Computed values

DFT (r2SCAN) run on K2SbAsS4 in Pc, #7 finished: G = 8 GPa, tensile modulus = 21 GPa
DFT (r2SCAN) run on Zr8Ta3SbO26 in P1, #1 finished: G = 80 GPa, tensile modulus = 208 GPa